Computed values

[HSE06] zinc blende gallium arsenide in F-43m, carbon-for-arsenic substitution paired with a missing arsenic atom, ground-state structure at each charge state q: change in defect formation energy at -1.5% volumetric strain under hydrostatic deformation, charge state 0 = -250 meV, change in defect formation energy at +1.5% volumetric strain under hydrostatic deformation, charge state 0 = 227 meV, E_f(ε) − E_f(0) for charge state q = 0, biaxial strain ε = -2% in the (001) plane, most favorable orientation = -567 meV, E_f(ε) − E_f(0) for charge state q = 0, biaxial strain ε = +2% in the (001) plane, most favorable orientation = 203 meV, formation enthalpy change of the defect in charge state 0 with uniaxial loading along [110] to -1% strain, preferred orientation = -191 meV, formation enthalpy change of the defect in charge state 0 with uniaxial loading along [110] to +1% strain, preferred orientation = 34 meV
[HSE06-D3(BJ)//r²SCAN+rVV10 with a ωB97M-V cluster correction] Si(111), with one H on each top Si atom, etch step (*Si)GeBr3 + Br(g) → *Si• + GeBr4(g) (Br• breaking the last Ge-Si back bond, from the Ge side), 1.15 nm² cell (remark: not checked against measurements): energy change on desorption of the gaseous product = 0.55 eV
[r²SCAN-D4/SMD//B3LYP-D4] the aqueous oxidation of the Si-H bond of Si(SiH3)F2-H (a cluster model of silicon) by H2O2, 3 further explicit waters, etchant at 1 mol/L, multistep oxidation (remark: this method missed its lab check): reactant-complex free energy at 25 °C, referenced to the free reactants = 22.4 kJ mol⁻¹, G_rel of the Si–O bond-forming, H-transfer transition state TS1 (25 °C, zero at separated reactants) = 19.7 kJ mol⁻¹, G(adduct intermediate) − G(separated reactants) at 25 °C = 17.7 kJ mol⁻¹, G(TS2) − G(separated reactants) for H–O bond making, Si–H and O–O bond breaking and H transfer at 25 °C = 32.4 kJ mol⁻¹, relative free energy of the product complex (PC) at 25 °C, with the sum of the isolated reactants set to zero = -442.7 kJ mol⁻¹
[scalar-relativistic r²SCAN] scandium–manganese neutral-atom pair in isolation, lowest electronic state identified: HOMO level at 1.8 Å separation = -3.29 eV, HOMO level at 2 Å separation = -3.00 eV